Crystal & Symmetry & Case & Theory & Result \\
\hline
YTaAg2Cu8 & R3m & +2% biaxial strain in the (0001) plane, other dimensions held & r2SCAN & mean nearest-neighbour distance 2.578 Å; distance from yttrium to the closest atom in its first coordination shell 2.935 Å; longest Y bond length in the first coordination shell 3.101 Å \\
Mo6NiRh & Pm-3 & +2% biaxial strain in the (110) plane, other dimensions held & PBE & mean nearest-neighbour distance 2.548 Å; distance from nickel to the closest atom in its first coordination shell 2.779 Å; longest Ni bond length in the first coordination shell 2.802 Å \\
Pt$_{3}$Fe$_{2}$Ni & Pmm2 & lattice fixed to that of Mn$_{3}$Fe$_{2}$Ni & PBEsol & mean nearest-neighbour distance 2.354 Å; average nearest-neighbor distance at the 12-coordinate Pt site 2.470 Å \\
HfZr2Ti2N5 & C2/m & +2% biaxial strain in the (001) plane, other dimensions held & PBE & mean nearest-neighbour distance 2.208 Å; distance from nitrogen to the closest atom in its first coordination shell 2.171 Å; longest N bond length in the first coordination shell 2.317 Å \\
In2AlPSb2 & Cm & +1.6% biaxial strain in the (001) plane, other dimensions held & PBE & mean nearest-neighbour distance 2.676 Å; distance from phosphorus to the closest atom in its first coordination shell 2.464 Å; longest P bond length in the first coordination shell 2.687 Å \\
Ca$_{3}$NBi & Pm-3m & lattice fixed to that of Sr$_{3}$NBi & r2SCAN & mean nearest-neighbour distance 2.832 Å; average nearest-neighbor distance at the 2-coordinate Ca site 2.615 Å \\
SnSi$_{2}$Ge$_{3}$ & P3m1 & -1.5% uniaxial deformation along [1-100], cell otherwise fixed & PBEsol & mean nearest-neighbour distance 2.424 Å; distance from germanium to the closest atom in its first coordination shell 2.392 Å; longest Ge bond length in the first coordination shell 2.628 Å \\
In$_{5}$GaS$_{6}$ & - & 2D sheet & r2SCAN & mean nearest-neighbour distance 2.474 Å; z$_{max}$ − z$_{min}$ of the atomic positions 5.217 Å; a-axis lattice constant 3.826 Å; b 19.93 Å; average nearest-neighbor distance at the 3-coordinate S site 2.496 Å \\
Sn$_{3}$SiO$_{8}$ & C2/m & lattice fixed to that of Ge$_{3}$SiO$_{8}$ & PBE & mean nearest-neighbour distance 1.822 Å; average nearest-neighbor distance at the 6-coordinate Sn site 1.974 Å \\
orthorhombic zinc silicon nitride & - & +1.5% uniaxial deformation along [100], cell otherwise fixed & PBEsol & mean nearest-neighbour distance 1.822 Å; distance from zinc to the closest atom in its first coordination shell 2.030 Å; longest Zn bond length in the first coordination shell 2.061 Å \\
Ti$_{2}$AgCu$_{3}$Al$_{2}$ & Pm & (010) in-plane biaxial strain of -4.5%, no out-of-plane cell relaxation & PBE & mean nearest-neighbour distance 2.472 Å; distance from copper to the closest atom in its first coordination shell 2.377 Å; longest Cu bond length in the first coordination shell 2.938 Å \\
rhombohedral MgGeSi₂O₆ & #146 & keeping the MgGeTi₂O₆ lattice & PBE & mean nearest-neighbour distance 1.946 Å; first-shell ⟨d⟩ at the Si site 1.891 Å \\
NbTa$_{2}$ & P-3m1 & lattice fixed to that of NbW$_{2}$ & PBEsol & mean nearest-neighbour distance 2.745 Å; average nearest-neighbor distance at the 8-coordinate Ta site 2.767 Å \\
Sn$_{2}$F$_{3}$I & Cmcm & +1% uniaxial deformation along [100], cell otherwise fixed & PBEsol & mean nearest-neighbour distance 2.392 Å; distance from iodine to the closest atom in its first coordination shell 3.498 Å; longest I bond length in the first coordination shell 3.813 Å \\
CsGeBr$_{3}$ (cesium germanium tribromide) & Pm-3m & lattice fixed to that of CsSnBr$_{3}$ & r2SCAN & mean nearest-neighbour distance 3.163 Å; average nearest-neighbor distance at the 6-coordinate Ge site 2.921 Å \\
TaMo & Cmmm & (100) in-plane biaxial strain of +2.25%, no out-of-plane cell relaxation & PBE & mean nearest-neighbour distance 2.805 Å; distance from molybdenum to the closest atom in its first coordination shell 2.805 Å; longest Mo bond length in the first coordination shell 2.880 Å \\